Crystal, Space group, System, Theory, Result
V₂SrO₅, "Pmmn, No. 59", "iron substituting for vanadium (Fe_V), 1 in 8", r2SCAN, lattice constant a 3.696 angstrom; lattice parameter b 11.23 angstrom; cell length c 5.117 angstrom; mean separation between the doped site and its nearest neighbour (NN) 1.764 angstrom; relative change in volume per atom -0.080 %
InSiS₃, "P3̄1m, No. 162", "two-dimensional (2D) nanosheet, 1 layer", r2SCAN+D3(BJ), electron affinity 4.17 eV